DFT results

Within optB88-vdW//rev-vdW-DF2, RuO(CH$_{2}$CHCH$_{2}$)* → Ru(CH$_{2}$CHCH$_{2}$)* + O* on Ru(0001) (remark: the same calculation in rev-vdW-DF2 missed its lab check) is found to have an activation energy from the adsorbed reactant of 0.25 eV.
Within rev-vdW-DF2, Mo(C$_{2}$H$_{4}$)Cl$_{3}$(a) → MoCl$_{3}$(a) + C$_{2}$H$_{4}$(a) on the molybdenum (110) surface (remark: this method missed its lab check; further bonds break past the saddle) is found to have an activation energy from the adsorbed reactant of 0.61 eV.